Computed values

polar o-phase (Pca21) HfO2 (011) film with 7 layers of metal ions and vacuum on both sides, polar axis [001], no adsorbates by r2SCAN+rVV10 (remark: not checked against measurements; it may have no barrier to the lower form; only metastable) → ⟨M–O⟩ bond length of 2-coordinated O at the negative polar (P⁻) termination 2.00 Å, Bader charge averaged over O atoms bound to 2 cations on the face with negative polarization charge -1.25 e, ⟨M–O⟩ bond length of 3-coordinated O at the negative polar (P⁻) termination 2.11 Å, Bader charge averaged over O atoms bound to 3 cations on the face with negative polarization charge -1.31 e
polar o-phase (Pca21) ZrO2 (011) film with 6 layers of metal ions and vacuum on both sides, spontaneous polarization along c, positive termination takes up 1 OH⁻ and negative termination 1 H⁺, both per 38 Å² by r2SCAN+rVV10 (remark: not checked against measurements) → ⟨M–O⟩ bond length of 2-coordinated O at the negative polar (P⁻) termination 2.07 Å, Bader charge averaged over O atoms bound to 2 cations on the face with negative polarization charge -1.31 e, ⟨M–O⟩ bond length of 3-coordinated O at the negative polar (P⁻) termination 2.13 Å, Bader charge averaged over O atoms bound to 3 cations on the face with negative polarization charge -1.32 e, mean metal–OH distance for OH bonded to 2 metal atoms at the negative polar face 2.22 Å, average Bader charge of OH coordinated to 2 cations on the negatively polarized surface -0.72 e
a free-standing (001) film of 2 cation layers cut from monoclinic (P21/c) Hf0.5Zr0.5O2, Hf and Zr in alternate planes, with 2 H2O taken up on each face per 27 Å² cell by r2SCAN+rVV10 (remark: not checked against measurements; sensitive to the arrangement of H) → mean M–(μ_2-O) bond distance on the face with the lower vacuum energy level 2.02 Å, avg. O Bader charge (bound to 2 cations, lower-E_vac face) -1.29 e, mean M–(μ_3-O) bond distance on the face with the lower vacuum energy level 2.09 Å, avg. O Bader charge (bound to 3 cations, lower-E_vac face) -1.31 e, mean M–(μ_4-O) bond distance on the face with the lower vacuum energy level 2.18 Å, avg. O Bader charge (bound to 4 cations, lower-E_vac face) -1.34 e